First-principles data

* Al(Me-amd)Cl2(a) → AlCl2(a) + Me-amd(a) over RhAl(110) with Al/Rh termination, Me-amd: N,N'-dimethylacetamidinate: harmonic transition-state theory on RPBE//rev-vdW-DF2 (remark: a lower minimum than the products' lies just after the saddle) log10 kb (s⁻¹ per site, unit coverages) at 300 °C 10.4
* dihafnium silicide [I4/mcm]: r2SCAN meta-GGA (remark: not checked against measurements) G/A (ballistic) across (001) 0.505 ×10¹⁵ S/m², G/A (ballistic) across (100) 0.272 ×10¹⁵ S/m², G/A (ballistic) across (110) 0.268 ×10¹⁵ S/m², G/A (ballistic) across (101) 0.445 ×10¹⁵ S/m², G/A (ballistic) across (111) 0.406 ×10¹⁵ S/m², ⟨G/A⟩ in the ballistic limit, averaged over all plane normals 0.368 ×10¹⁵ S/m²
* ScF3(100) (5-fold-coordinated site), reaction Sc* + F* + HCOOH(g) → Sc(HCOO)* + HF(g) at a top Sc atom (originally bonded to 5 F), 1.62 nm² surface cell: r2SCAN+rVV10 (remark: not checked against measurements) ligand-uptake reaction energy -0.75 eV
* bare Si(001)-(2×1) surface, biaxial strain −3.0%, reaction Sb (adatom) + Si (top layer) → Sb (top layer) + Si (adatom) (an adatom's exchange into the top layer), 2.22 nm² surface cell: r2SCAN+rVV10 (remark: not checked against measurements) reaction energy (negative = exothermic) -0.12 eV
* amorphous HfO2 with 6.7 F per nm², reaction Hf* + 4 F* + 4 Zn(C2H5)2(g) → Hf vacancy + Hf(C2H5)4(g) + 4 ZnF(C2H5)(g) at a top Hf atom (originally bonded to 5 F and 1 O), 1.19 nm² cell: r2SCAN+rVV10 (remark: this method missed its lab check on which materials etch; one patch of a glass that a learned potential made; the surface is metastable, as it has a lower form) overall ΔE per removed atom 9.19 eV
* 180°-twisted heterobilayer of PtS2 atop HfS2 with the stacking sequence AbC BaC, sites labeled bottom to top, uppercase for anions and lowercase for cations, strained to the same lattice parameter: DFT-LDA (remark: not checked against measurements) E_tot − E_tot(AbC AcB stacking) 15.76 meV per unit cell, interlayer spacing d (between the facing atomic planes) 2.839 angstrom, electrostatic potential difference (vacuum above minus vacuum below) -239.4 mV, in-plane rigid-layer mode frequency 14.4 cm^-1, rigid-layer LBM frequency 29.7 cm^-1
* TiO2 (rutile, P4₂/mnm, clean (110) surface), ligand transfer O* + SO2Cl2 → O-SO2Cl* + Cl*, which hands Cl to a top Ti atom (originally bonded to 5 O), 1.15 nm² surface cell: transition-state theory on RPBE//r2SCAN+rVV10 (remark: not checked against measurements; a higher saddle may lie on the way; sensitive to the slab's thickness; the barrier may be largely the molecule's release from another site) log10 of the reaction rate per free site (s⁻¹) from the gas at 1 Torr and 150 °C -21.7, log10 of the reaction rate per free site (s⁻¹) from the gas at 1 Torr and 250 °C -17.4, log10 of the reaction rate per free site (s⁻¹) from the gas at 1 Torr and 350 °C -14.4
* amorphous SiO2 with 4.1 Si-CH3 per nm², C atom (in C5H2F6O2; bonded to O and 2 C, and to C of the surface) of reacted hexafluoroacetylacetone (enol) (turned into C6H5F6O2 (with CH3 from the slab, on Si)), coverage 0.69 per nm²: HSE06 ΔSCF on r2SCAN+rVV10 geometries (remark: not checked against measurements; one small patch, and a learned potential made the glass; other products may be lower) chemical shift in C 1s binding energy against C bonded to O and 2 C in gaseous 1,1,1,5,5,5-hexafluoro-2,4-pentanedione (bonds of 1.23, 1.43 and 1.54 Å to heavy atoms) -1.65 eV